First-principles data

Calculations on enol H(hfac) adsorbate on clean Al(111) (molecular adsorption, coverage 0.91 nm⁻²) with rev-vdW-DF2 yield a min. d(O–Al), adsorbate O to surface Al of 1.81 Å.

With rev-vdW-DF2, we obtain for Al(CH3CH(CH2)CH3)2(acac) adsorbed on Al/Cu-terminated η2-CuAl(001) (axes b < c < a) (acac: acetylacetonate) a minimum bond length from adsorbed-species oxygen to surface aluminum of 1.87 Å, a minimum bond length from adsorbed-species carbon to surface aluminum of 2.13 Å, a r_max(Al–C), adsorbate-internal bonds of 2.00 Å, a largest C-C bond length inside the adsorbate of 1.55 Å, a r_max(Al–O), adsorbate-internal bonds of 1.89 Å and a r_max(C–O), adsorbate-internal bonds of 1.50 Å.

With rev-vdW-DF2, we obtain for CFCCHC(CF2)O adsorbed on Al/Cu-terminated θ-CuAl2(101) (remark: the surface itself rearranges) a minimum bond length from adsorbed-species oxygen to surface aluminum of 1.92 Å, a minimum bond length from adsorbed-species carbon to surface aluminum of 1.99 Å, a minimum bond length from adsorbed-species carbon to surface copper of 2.15 Å, an O-C bond length of the adsorbed species of 1.38 Å, a largest C-C bond length inside the adsorbate of 1.50 Å and a r_max(C–F), adsorbate-internal bonds of 1.45 Å.